amorphous In-Zn-O with In:Zn = 2:1, O atom (bonded to 3 In at 2.08 to 2.14 Å), quenched sample no. 2, free of defects by r²SCAN (remark: such values missed their lab check; a learned potential made the glass) => ¹⁷O quadrupole coupling C_Q (eQV_zz/h) 3.93 MHz, EFG asymmetry parameter η 0.47
gas-phase reaction HfCl4(OH2) → HfCl4 + H2O by a collision-limit estimate on PBE0-D3(BJ) (remark: not checked against measurements) => log10(k∞,max/s⁻¹) at 200 °C 9.9, log10(k∞,max/s⁻¹) at 300 °C 10.9, log10(k∞,max/s⁻¹) at 400 °C 11.6